Simulation summary

crystal & space group & method & result \\
\hline
V6WGe & Amm2 & r2SCAN & electron occupation of the 4p subshell per germanium atom 3.3; barycentre of the filled part of the Ge 4p band referenced to the Fermi energy -3.73 eV \\
orthorhombic nickel difluoride (NiF$_2$) & Pbcn & r²SCAN+U & electron occupation of the 3d subshell per nickel atom 8.1; normalized first moment of the occupied Ni 3d projected density of states about the VBM -1.68 eV; electron occupation of the 2p subshell per fluorine atom 5.7; normalized first moment of the occupied F 2p projected density of states about the VBM -3.29 eV \\
orthorhombic Ba$_2$SnS$_4$ & Pna2$_1$ & r²SCAN+rVV10 & electron occupation of the 5p subshell per barium atom 6.0; normalized first moment of the occupied Ba 5p projected density of states about the VBM -11.85 eV; electron occupation of the 5s subshell per tin atom 1.1; normalized first moment of the occupied Sn 5s projected density of states about the VBM -8.07 eV; electron occupation of the 5p subshell per tin atom 2.1; electron occupation of the 3p subshell per sulfur atom 5.1 \\
cubic NiInGe & F$\bar{4}$3m & r2SCAN & electron occupation of the 3d subshell per nickel atom 8.9; barycentre of the filled part of the Ni 3d band referenced to the Fermi energy -2.02 eV; electron occupation of the 5s subshell per indium atom 1.1; barycentre of the filled part of the In 5s band referenced to the Fermi energy -6.00 eV; electron occupation of the 5p subshell per indium atom 1.9; barycentre of the filled part of the In 5p band referenced to the Fermi energy -4.32 eV \\
Y4N3S & R-3m & r2SCAN & electron occupation of the 4d subshell per yttrium atom 1.6; barycentre of the filled part of the Y 4d band referenced to the Fermi energy -3.79 eV; electron occupation of the 2p subshell per nitrogen atom 4.2; barycentre of the filled part of the N 2p band referenced to the Fermi energy -3.72 eV; electron occupation of the 3p subshell per sulfur atom 4.7; barycentre of the filled part of the S 3p band referenced to the Fermi energy -5.04 eV \\
triclinic C$_{14}$H$_{16}$MgN$_2$O$_{12}$ & P$\bar{1}$ & r²SCAN+rVV10 & electron occupation of the 2p subshell per oxygen atom 4.7; normalized first moment of the occupied O 2p projected density of states about the VBM -3.37 eV \\
monoclinic RaSr$_4$Se$_5$ & C2/m & r²SCAN+rVV10 & electron occupation of the 4p subshell per selenium atom 5.5; normalized first moment of the occupied Se 4p projected density of states about the VBM -1.07 eV \\
tetragonal CH$_{10}$BN$_3$ & I4$_1$/amd & r²SCAN+rVV10 & electron occupation of the 2p subshell per carbon atom 1.8; normalized first moment of the occupied C 2p projected density of states about the VBM -6.15 eV; electron occupation of the 1s subshell per hydrogen atom 0.7; normalized first moment of the occupied H 1s projected density of states about the VBM -4.42 eV; electron occupation of the 2p subshell per boron atom 2.9; normalized first moment of the occupied B 2p projected density of states about the VBM -0.95 eV \\
orthorhombic Sr$_3$AcMn$_2$O$_8$ & Amm2 & r²SCAN+U & electron occupation of the 3d subshell per manganese atom 4.9; barycentre of the filled part of the Mn 3d band referenced to the Fermi energy -4.68 eV; electron occupation of the 6d subshell per actinium atom 1.2; barycentre of the filled part of the Ac 6d band referenced to the Fermi energy -3.86 eV; electron occupation of the 5f subshell per actinium atom 0.4; barycentre of the filled part of the Ac 5f band referenced to the Fermi energy -3.44 eV \\
orthorhombic Ca$_2$ZrRh$_3$ & Cmmm & r2SCAN & electron occupation of the 4d subshell per zirconium atom 2.9; barycentre of the filled part of the Zr 4d band referenced to the Fermi energy -2.75 eV; electron occupation of the 4d subshell per rhodium atom 8.7; barycentre of the filled part of the Rh 4d band referenced to the Fermi energy -2.20 eV \\
monoclinic Cs$_2$GaP$_3$O$_{10}$ & P2$_1$/c & r2SCAN & electron occupation of the 5p subshell per cesium atom 6.0; normalized first moment of the occupied Cs 5p projected density of states about the VBM -6.05 eV; electron occupation of the 4s subshell per gallium atom 0.5; normalized first moment of the occupied Ga 4s projected density of states about the VBM -7.73 eV; electron occupation of the 4p subshell per gallium atom 0.8; normalized first moment of the occupied Ga 4p projected density of states about the VBM -5.58 eV \\
orthorhombic AgAl$_7$ & Fmmm & r2SCAN & electron occupation of the 4d subshell per silver atom 9.7; barycentre of the filled part of the Ag 4d band referenced to the Fermi energy -6.07 eV; electron occupation of the 3p subshell per aluminum atom 2.1; barycentre of the filled part of the Al 3p band referenced to the Fermi energy -4.48 eV \\
monoclinic Mg$_2$Ag$_2$Zn & C2/m & r2SCAN & electron occupation of the 4d subshell per silver atom 9.9; barycentre of the filled part of the Ag 4d band referenced to the Fermi energy -5.39 eV; electron occupation of the 3d subshell per zinc atom 10; barycentre of the filled part of the Zn 3d band referenced to the Fermi energy -7.69 eV \\
HfZrAu2Ga2 & P-6m2 & r2SCAN & electron occupation of the 4s subshell per gallium atom 1.2; barycentre of the filled part of the Ga 4s band referenced to the Fermi energy -7.33 eV; electron occupation of the 4p subshell per gallium atom 2.6; barycentre of the filled part of the Ga 4p band referenced to the Fermi energy -3.40 eV \\
RbAuGeSe3 & C2/m & r²SCAN+rVV10 & electron occupation of the 4p subshell per rubidium atom 6.0; normalized first moment of the occupied Rb 4p projected density of states about the VBM -10.86 eV; electron occupation of the 5d subshell per gold atom 9.6; normalized first moment of the occupied Au 5d projected density of states about the VBM -3.09 eV; electron occupation of the 4s subshell per germanium atom 1.3; normalized first moment of the occupied Ge 4s projected density of states about the VBM -9.52 eV \\
tetragonal La$_2$Rh$_5$P$_2$ & P4/mmm & r2SCAN & electron occupation of the 3p subshell per phosphorus atom 3.4; barycentre of the filled part of the P 3p band referenced to the Fermi energy -4.93 eV \\
ZrIrIn2 & Cmcm & r2SCAN & electron occupation of the 5p subshell per indium atom 2.2; barycentre of the filled part of the In 5p band referenced to the Fermi energy -3.45 eV \\
monoclinic Na$_3$HoI$_6$ & C2 & r²SCAN+rVV10 & electron occupation of the 5d subshell per holmium atom 1.8; electron occupation of the 5p subshell per iodine atom 5.5; normalized first moment of the occupied I 5p projected density of states about the VBM -1.15 eV \\
tetragonal La$_3$Se$_2$S & I4/mmm & r²SCAN+rVV10 & electron occupation of the 5d subshell per lanthanum atom 2.1; electron occupation of the 4f subshell per lanthanum atom 0.2; barycentre of the filled part of the La 4f band referenced to the Fermi energy -2.30 eV; electron occupation of the 4p subshell per selenium atom 4.4; barycentre of the filled part of the Se 4p band referenced to the Fermi energy -4.47 eV; electron occupation of the 3p subshell per sulfur atom 4.5 \\
triclinic C$_8$H$_{16}$Cl$_3$N$_4$S$_2$Sb & P$\bar{1}$ & r²SCAN+rVV10 & electron occupation of the 5p subshell per antimony atom 1.9; normalized first moment of the occupied Sb 5p projected density of states about the VBM -3.33 eV; electron occupation of the 2p subshell per carbon atom 2.7; normalized first moment of the occupied C 2p projected density of states about the VBM -5.59 eV; electron occupation of the 3p subshell per sulfur atom 4.3; normalized first moment of the occupied S 3p projected density of states about the VBM -2.24 eV \\
tetragonal LaCoGe & P4/nmm & r2SCAN & electron occupation of the 4s subshell per germanium atom 1.4; barycentre of the filled part of the Ge 4s band referenced to the Fermi energy -8.70 eV; electron occupation of the 4p subshell per germanium atom 3.1; barycentre of the filled part of the Ge 4p band referenced to the Fermi energy -2.63 eV \\
monoclinic Rb$_3$Nd$_2$SmO$_6$ & C2/m & r2SCAN & electron occupation of the 2p subshell per oxygen atom 5.0; normalized first moment of the occupied O 2p projected density of states about the VBM -0.89 eV \\
orthorhombic potassium graphite (KC$_8$) & Fddd & r2SCAN & electron occupation of the 3p subshell per potassium atom 5.9; barycentre of the filled part of the K 3p band referenced to the Fermi energy -16.39 eV; electron occupation of the 2p subshell per carbon atom 2.9; barycentre of the filled part of the C 2p band referenced to the Fermi energy -7.97 eV \\
triclinic C$_{11}$H$_{11}$ClN$_2$O$_6$S & P$\bar{1}$ & r²SCAN+rVV10 & electron occupation of the 2p subshell per nitrogen atom 3.6; normalized first moment of the occupied N 2p projected density of states about the VBM -6.06 eV; electron occupation of the 3p subshell per sulfur atom 1.5; normalized first moment of the occupied S 3p projected density of states about the VBM -7.36 eV; electron occupation of the 3p subshell per chlorine atom 1.4; normalized first moment of the occupied Cl 3p projected density of states about the VBM -7.62 eV \\
rhombohedral PtP$_2$S$_6$ & R3 & r²SCAN+rVV10 & electron occupation of the 5d subshell per platinum atom 8.3; normalized first moment of the occupied Pt 5d projected density of states about the VBM -3.84 eV; electron occupation of the 3p subshell per phosphorus atom 2.9; electron occupation of the 3p subshell per sulfur atom 4.4; normalized first moment of the occupied S 3p projected density of states about the VBM -2.76 eV \\
hexagonal Mo$_2$P$_3$ & P$\bar{6}$m2 & r2SCAN & electron occupation of the 4d subshell per molybdenum atom 5.5; barycentre of the filled part of the Mo 4d band referenced to the Fermi energy -3.61 eV; electron occupation of the 3p subshell per phosphorus atom 3.4; barycentre of the filled part of the P 3p band referenced to the Fermi energy -4.79 eV \\
KEuPO4 & Pnma & r2SCAN & electron occupation of the 3p subshell per potassium atom 5.9; normalized first moment of the occupied K 3p projected density of states about the VBM -15.91 eV; electron occupation of the 5d subshell per europium atom 0.8; normalized first moment of the occupied Eu 5d projected density of states about the VBM -7.27 eV; electron occupation of the 4f subshell per europium atom 7.0; normalized first moment of the occupied Eu 4f projected density of states about the VBM -0.09 eV \\
Y6Pd5Zn & Cmmm & r2SCAN & electron occupation of the 4d subshell per yttrium atom 2.1; barycentre of the filled part of the Y 4d band referenced to the Fermi energy -2.28 eV; electron occupation of the 4d subshell per palladium atom 9.3; barycentre of the filled part of the Pd 4d band referenced to the Fermi energy -3.39 eV; electron occupation of the 3d subshell per zinc atom 9.9; barycentre of the filled part of the Zn 3d band referenced to the Fermi energy -7.39 eV \\
rhombohedral Zr$_2$WCo$_3$ & R$\bar{3}$m & r2SCAN & electron occupation of the 4d subshell per zirconium atom 3.2; barycentre of the filled part of the Zr 4d band referenced to the Fermi energy -2.31 eV; electron occupation of the 5d subshell per tungsten atom 5.2; barycentre of the filled part of the W 5d band referenced to the Fermi energy -2.83 eV; electron occupation of the 3d subshell per cobalt atom 7.8; barycentre of the filled part of the Co 3d band referenced to the Fermi energy -2.51 eV \\
Zr3RhGa3Ge2 & P-62m & r2SCAN & electron occupation of the 4p subshell per gallium atom 2.2; barycentre of the filled part of the Ga 4p band referenced to the Fermi energy -4.23 eV; electron occupation of the 4s subshell per germanium atom 1.2; barycentre of the filled part of the Ge 4s band referenced to the Fermi energy -9.83 eV; electron occupation of the 4p subshell per germanium atom 2.9; barycentre of the filled part of the Ge 4p band referenced to the Fermi energy -3.97 eV \\
triclinic C$_{17}$H$_{15}$NNiO$_5$S & P$\bar{1}$ & r²SCAN+rVV10 & electron occupation of the 2p subshell per carbon atom 2.7; normalized first moment of the occupied C 2p projected density of states about the VBM -5.40 eV; electron occupation of the 2p subshell per oxygen atom 4.7; normalized first moment of the occupied O 2p projected density of states about the VBM -4.19 eV; electron occupation of the 3p subshell per sulfur atom 3.9; normalized first moment of the occupied S 3p projected density of states about the VBM -2.96 eV \\
hexagonal Y$_3$Mg$_3$CuAuAl & P$\bar{6}$ & r2SCAN & electron occupation of the 3p subshell per aluminum atom 2.9; barycentre of the filled part of the Al 3p band referenced to the Fermi energy -1.59 eV \\